DFT results

HISS run on rhombohedral Sn2ZnNi4Y [No. 166] finished: density of states within about 0.2 eV of the Fermi level = 0.393 states/eV per atom
HISS run on half-Heusler PdMgSb finished: density of states within about 0.2 eV of the Fermi level = 0.343 states/eV per atom, mean Fermi velocity = 9.802 10⁵ m/s
optPBE-vdW run on Pt4AgCu5 [P4/mmm] finished: density of states within about 0.2 eV of the Fermi level = 0.663 states/eV per atom
rVV10 run on V2WRh [P4/mmm], (110) surface, 8.6 Å film finished: density of states within about 0.2 eV of the Fermi level = 1.033 states/eV per atom